Simulation summary

lithium sodium indium chloride Li₂NaInCl₆ (space group R3), biaxially strained by -2.4% in the (101̄0) plane by r²SCAN (remark: without LO-TO splitting) => top zone-centre optical mode 296 1/cm
V2Al (space group I4/mmm) by HSEsol (remark: without LO-TO splitting) => top zone-centre optical mode 363 1/cm